Simulation summary

Q: What does r2SCAN+rVV10 give for NaAcPo2 [R-3m]?
A: The formation energy is -1.40 eV per atom.

Task: estimate the r2SCAN meta-GGA result for CsNaPd4As4 [C2/m].
Answer: formation energy -0.51 eV per atom

Task: estimate the GGA-PBE result for YNb9 [P4/nmm].
Answer: formation energy 0.05 eV per atom

Task: estimate the r2SCAN meta-GGA result for o-MoRuP.
Answer: formation energy -0.56 eV per atom

Q: What does r2SCAN+rVV10 give for Cu3I2Cl [Pnma]?
A: The formation energy is -0.29 eV per atom.

Task: estimate the rev-vdW-DF2 result for PdSnF8 [C2].
Answer: formation energy -1.82 eV per atom

Task: estimate the r2SCAN meta-GGA result for Pt6Pb4P [P-6m2].
Answer: formation energy -0.21 eV per atom

Q: What does r2SCAN meta-GGA give for Mo2Ga2C [P63/mmc]?
A: The formation energy is -0.15 eV per atom.

Task: estimate the r2SCAN+rVV10 result for BeInF5 [Pnma].
Answer: formation energy -3.11 eV per atom

Q: What does r2SCAN+rVV10 give for RbSi3P3 [Cmc21]?
A: The formation energy is -0.36 eV per atom.

Q: What does r2SCAN meta-GGA give for Y3CNF2 [P21/m]?
A: The formation energy is -2.46 eV per atom.

Q: What does r2SCAN meta-GGA give for UNi2As2 [P4/nmm]?
A: The formation energy is -0.68 eV per atom.

Task: estimate the r2SCAN meta-GGA result for sulvanite-type copper tantalum telluride.
Answer: formation energy -0.33 eV per atom

Q: What does r2SCAN+rVV10 give for BaHg2CdS4 [I222]?
A: The formation energy is -0.95 eV per atom.

Q: What does r2SCAN+rVV10 give for La2NiI [Pnma]?
A: The formation energy is -0.77 eV per atom.

Q: What does r2SCAN meta-GGA give for NiIn2 [R-3m]?
A: The formation energy is -0.16 eV per atom.